DFT (r2SCAN) predicts that W (tungsten) in Im-3m, No. 229 (under uniaxial compression along [100], all other stress components relaxed) has a min. W-W distance at max. stress (neighbors defined at zero strain) of 2.72 Å and a maximum W-W distance at maximum stress among pairs that are neighbors at zero strain of 3.29 Å. DFT (r2SCAN) predicts that cleavage on the (100) plane of Pt2Si in I4/mmm (cut between atomic planes 1.97 Å apart, with Pt and Si outermost on both sides) has a cleavage stress σ at an opening of 1.4 Å (unrelaxed) of 10.7 GPa, a cleavage stress σ at an opening of 1.9 Å (unrelaxed) of 5.22 GPa, a cleavage stress σ at an opening of 2.6 Å (unrelaxed) of 1.95 GPa and a cleavage stress σ at an opening of 3.6 Å (unrelaxed) of 0.45 GPa. r²SCAN + a Boltzmann size-effect model gives B20 RhSi in P213 ((001) top surface, current in that plane and perpendicular to [100], single crystal with fully diffuse surfaces) (remark: not checked against measurements; its bulk resistivity comes from a calculation that missed its lab check; leaves out conduction by topological surface states) a 295 K resistivity of a 5 nm-thick film of 146 μΩ cm, a 295 K resistivity of a 10 nm-thick film of 111 μΩ cm and a 295 K resistivity of a 20 nm-thick film of 88.8 μΩ cm. ωB97M-V/SMD//B3LYP-D4 predicts that the aqueous cleavage of the Si-Si bond of SiH2(OH)-SiH2BH3⁻ (a cluster model of boron-doped silicon) by F⁻ (extra explicit waters: 3, etchant: 1 M, mechanism: associative, path: alternative to the lowest found) (remark: this method missed its lab check; rough, as a constrained structure stands in for a saddle; continuum solvation is poor at so high a charge) has a largest free energy barrier at 25 °C measured from the reactants or any preceding minimum of 127.9 kJ mol⁻¹. DFT (r2SCAN) gives interstitial hydrogen in amorphous InGaZnO4 (q = 0, d(H–Zn) = 1.80 Å, d_min(H···O) = 2.31 Å) (remark: a learned potential made the glass) a Bader charge on H of -0.11 e. r²SCAN+rVV10 gives the reaction Mo(PhEt)2 → C16H19Mo* + H* (by C-H scission; Mo(PhEt)2 = bis(ethylbenzene)molybdenum) at a full inhibitor layer of acetylacetone (enol) (bound by Hacac → C5H7O2* + ½ H2; 3.3 per nm²), less one molecule per cell, on clean molybdenum (110) surface (in-plane cell area 1.54 nm²) a partial charge of the reacting C atom at the transition state from Bader analysis of -0.25 e and a partial charge of the reacting H atom at the transition state from Bader analysis of -0.16 e. DFT (r2SCAN) gives a Ga atom (bonded to 5 O and 1 H; to 5 O without the defect; 1.97 Å from the defect) at interstitial H (charge -1; as H on metal; nearest metals Ga at 1.6 Å, Ga at 2.0 Å, Ga at 2.8 Å, In at 3.2 Å and In at 3.2 Å) in amorphous In-Ga oxide (In:Ga = 1:1) (remark: not checked against measurements; a learned potential made the glass; usually not the lowest form at this charge; without the cell's charged background, about 0.2 eV higher per unit of positive charge; with the core hole its sign may differ) an initial-state Ga 1s core-level binding energy shift relative to the Ga average in the defect-free film of 0.20 eV and a defect-induced initial-state shift in the Ga 1s binding energy of the same atom of -0.11 eV. r²SCAN with HSE06 band edges predicts that the Fe_Si defect in beta-silicon nitride in P63/m, No. 176 (under the most favourable growth conditions for the dopant, Δμ_Fe = 0 eV and Δμ_Si = -1.6 eV relative to the elemental phases) (remark: an unsure finite-size correction; not checked against measurements) has a charge-state -3 formation energy (EF at the VB maximum) of 14.77 eV and a charge-state -4 formation energy (EF at the VB maximum) of 20.79 eV. r²SCAN+rVV10 predicts that tetragonal-phase (P4mm) BaTiO3(001) with SrO-terminated SrVO3(001) top and bottom contacts shorted together (17 cation planes thick, ending in TiO2, cubic perovskite SrVO3 strained to fit the film, abrupt single-domain model, at the interface that the polarization points toward) (remark: not checked against measurements) has an interface distance d from the film's terminal cations to the electrode's first atomic layer of 1.88 Å, an electrode rumpling (first atomic layer) of 0.04 Å, a Q_Bader/A of the electrode's nearer half of 0.99 e/nm², a Bader atomic charge averaged over the film's outermost O atoms of -1.31 e and a height of the film's outermost O atom relative to its last cation plane of -0.04 Å. r²SCAN ΔSCF on r²SCAN+rVV10 geometries gives a C atom (bonded to 2 H, O and C) of intact adsorbed EtOH on bare TiN (100) substrate (coverage = 0.86/nm2) (remark: not checked against measurements) an initial-state part of the C 1s shift (relative to C bonded to 2 H, O and C in gaseous EtOH, after adding the adsorbate-free surface's work function) of 0.63 eV. rev-vdW-DF2 predicts that the reaction CH3CO* → CH3* + CO* on Ru(0001) has a breaking C–C bond length in the transition state of 1.91 Å, a magnitude of the imaginary vibrational wavenumber at the saddle point, slab kept rigid of 444 cm^-1, a net adsorbate charge at the transition state from Bader analysis of -0.61 e and an E_ZPE(TS) − E_ZPE(IS) of -0.09 eV. a mean-field microkinetic model on rev-vdW-DF2 (worse than guessing on published processes) gives thermal ALD of Rh on Rh(111) from RhCl3, then chd (doses: 10 Pa for 2 s then 100 Pa for 10 s, with 5 s purges, chd: 1,3-cyclohexadiene) (remark: this model missed its lab check; no growth of Rh, with solid C favoured; that may be false, as this functional puts deposition too far uphill; growth may be false, as a reactant would probably just condense) a net number of Rh atoms deposited per unit area per cycle at 300 °C of 0.021 atoms/nm². RPBE//r²SCAN+rVV10 gives the reaction Cr(hfac)3* + 3 H* (on O) → Cr vacancy holding 3 H + Cr(hfac)3(g) at a top Cr atom (originally bonded to 5 O) on adsorbate-free Cr2O3(01-12) (1.32 nm² slab cell) (remark: not checked against measurements; a state may be metastable; crowded by its periodic images) an energy cost of releasing the etch product from the surface into the gas phase of -1.22 eV. r²SCAN+rVV10 gives Sn_Te defect in a free-standing 2H-MoTe2 monolayer (remark: such values missed their lab check) a (-/2-) level relative to the valence band maximum of 1.47 eV, a (-/2-) level's depth below the conduction band minimum of -0.30 eV and a (-1/-2) transition level referenced to vacuum of -3.60 eV. scalar-relativistic MP2 gives a free pair of neutral helium and iron atoms (lowest electronic state found, relative to the separated-atom limit) (remark: not checked against measurements) an interaction energy ΔE_int at 1.2 Å of 4.052 eV, an interaction energy ΔE_int at 1.3 Å of 2.775 eV, an interaction energy ΔE_int at 1.4 Å of 1.954 eV, an interaction energy ΔE_int at 1.5 Å of 1.484 eV, an interaction energy ΔE_int at 1.6 Å of 1.217 eV and an interaction energy ΔE_int at 1.8 Å of 0.966 eV. RPBE//rev-vdW-DF2 gives dissociation of adsorbed cyclo[C(O)CH2CHCHCHCH2CH2CH] into cyclo[C(O)CH2CHCHCHCHCH2CH]* and H* on Cu(111) (remark: not checked against measurements) a reaction energy with each species adsorbed separately of 0.35 eV. HSE06 (partly with r²SCAN force constants) + T-matrix and Boltzmann transport gives the La_Si defect in 3C-silicon carbide (defect charge -1, carrier-phonon scattering not included) (remark: the same calculation in r2SCAN missed its lab check on dopants that give free carriers; the defect's scattering is probably a little low; may not be converged in the phonon mesh; rough, as it's largely extrapolated to long waves; from a small supercell, whose images affect the defect strongly) a κ_lat(300 K) at a defect concentration of 1×10²¹ cm⁻³ of 47.2 W m-1 K-1. TASK on r²SCAN geometries predicts that Si-site-doped SiGe (F-43m) with 7.3×10²⁰ Sb atoms per cm³ (3.12% of that sublattice) (atomically ordered alloy, neutral dopants on a regular lattice, r2SCAN cell of the dopant-free crystal, SOC off) (remark: the same calculation in HSE06 missed its lab check) has a theoretical ΔEg on doping (host-like band edges) of -0.032 eV. PBE0-D3(BJ) predicts that gaseous Cu(EtCp) has a r_min(Cu–C), centre to ligand of 2.148 Å, a maximum centre–ligand Cu–C bond distance of 2.164 Å, an intrinsic atomic orbital charge on the central Cu of 0.89 e and a net atomic charge of the central copper atom by Bader partitioning of 0.54 e. RPBE on rescaled rev-vdW-DF2 geometries predicts that Zn substituting for one Mo atom at a depth of 2.4 Å in Si-terminated Mo3Si(110) (remark: the same calculation in rev-vdW-DF2 missed its lab check on pure metals) has a Zn_Mo defect formation energy with chemical potentials from solid Zn and solid Mo of 1.49 eV and a ΔE_seg (this site minus the equivalent site at 4.1 Å depth) of -0.18 eV. hybrid DFT (HSE06) predicts that wurtzite Al0.75Sc0.25N co-doped with Ca (2.08% of cation sites) and Zr (2.08% of cation sites) (cell and ions relaxed to zero stress, one Al34Sc12ZrCaN48 SQS cell, single ferroelectric domain) (remark: not checked against measurements) has a piezoelectric stress coefficient e33 of 2.24 C/m², a piezoelectric stress coefficient e31 of -0.69 C/m², a piezoelectric stress coefficient e15 of -0.29 C/m² and an e31,f of -1.89 C/m². r²SCAN+rVV10 predicts that an O atom (bonded to H and C) of gaseous tert-butanol (tBuOH) (free gas-phase molecule) has an O–H bond length of 0.96 Å and an O–C bond length of 1.44 Å. PBEsol on HSE06 geometries predicts that the Os_i defect in c-silicon (charge +1, spin 1/2, about D2d symmetry, nucleus: Si with 4 Si at 2.36 to 2.38 Å and 1 Os at 2.75 Å, 2.75 Å from the atom with the most spin, mean of 2 alike) (remark: sensitive to the k-mesh; rough, as it's sensitive to the k-mesh; the isotropic part lacks core polarization) has an A_iso(²⁹Si) of 4.72 MHz and an anisotropic HF interaction constant b for ²⁹Si (defined by A∥ = a + 2b) of -1.59 MHz. HSE06 ΔSCF on r²SCAN+rVV10 geometries predicts that a surface Al atom (bonded to 3 O, and to C of the adsorbate; 0.3 Å above the adsorbate-free surface's top heavy atom) beside intact adsorbed Pt(MeCp)Me3 on clean α-Al2O3(0001) surface (coverage = 0.73/nm2) (remark: its lab check passed, but had no case like this; its calibration, in a metal, may not carry over) has an Al 2p3/2 binding energy (referenced to the vacuum level of the adsorbate-free surface, calibrated to one measured line) of 78.10 eV.